DFT results

Ba2TaSnO6 (#123), neutral Ta on the Sn site, pure-element reservoirs, 40-atom supercell
functional: MACE-MPA-0 (machine-learned potential)
formation energy: -2.93 eV

In4ScAlAs5N (#156)
functional: PET-MAD-S 1.6 (machine-learned potential)
shear modulus (Hill average): 14.58 GPa
Young's modulus (Hill average): 40.72 GPa
elastic constant C11: 93.95 GPa
elastic constant C12: 47.86 GPa
elastic constant C13: 45.75 GPa
elastic constant C33: 126.2 GPa

LaNi4Al (#187), substitutional Sn on the Al site, on 1 of 6 sublattice sites
functional: PET-MAD-S 1.6 (machine-learned potential)
substitution energy: 0.76 eV

(11-20) PtTe surface (#166), film thickness 7.9 Å
functional: DFT (PBEsol)
work function: 4.86 eV

K4CdAsP (#160)
functional: PET-OMat-S (machine-learned potential)
volume: 38.2 Å³/atom

Ta2WMoC4 (#5), substitutional N on the C site (next to 2 Mo, 3 Ta and 1 W), on 1 of 12 sublattice sites
functional: r2SCAN meta-GGA
lattice constant a: 5.702 Å
lattice constant b: 10.29 Å
lattice constant c: 2.965 Å
mean distance from the doped site to its 6 nearest neighbours: 2.234 Å
change in volume per atom: -0.524 %

Hf2Pt2Se3S5, 2D sheet
functional: DFT-LDA
calculated band gap: 0.87 eV

(10-10) hexagonal cadmium telluride surface, film thickness 16.2 Å
functional: DFT (PBE)
mean distance to the nearest neighbour: 2.817 Å
distance between the film's outermost nuclei: 13.96 Å
shortest distance between two atoms: 2.731 Å

(100) Ti2CSi surface (#11), film thickness 14.0 Å
functional: AM05
work function: 3.28 eV

Si4C3Ge (P-4m2)
functional: DFT (PBEsol)
density of states within about 0.4 eV of the Fermi level: 0.173 states/eV per atom

NbWS4 (#8), 2D sheet, 2-layer
functional: vdW-DF-cx
density of states within about 0.2 eV of the Fermi level: 0.463 states/eV per atom

AlSb (F-43m), (110) surface, 13.2 Å film
functional: LAK
electron affinity: 3.93 eV
experiment: electron affinity 3.65 eV (single crystal, (110) face, photoelectric threshold minus gap)

wurtzite aluminum phosphide, substitutional Ge on the P site, on 1 of 18 sublattice sites
functional: revTPSS
remark: doubtful
net spin moment of the cell: 0.500 μB
largest spin moment on one atom: 0.109 μB

PtCdPb, slab model of the (110) surface, around 9 Å in thickness
functional: DFT (PBEsol)
lattice constant a: 4.603 Å
lattice constant b: 6.509 Å
mean distance to the nearest neighbour: 2.757 Å
height between the outermost atoms: 7.166 Å

γ-gallium selenide (#160), 2D sheet, 1 layer thick
functional: HSE06@PBE
electron affinity: 3.43 eV
experiment: GaSe (phase not stated): electron affinity 3.35 eV

α-Ga2O3 (R-3c), neutral Ga vacancy, 40-atom cell, Ga-rich
functional: PET-OMat-S (machine-learned potential)
formation energy: 8.57 eV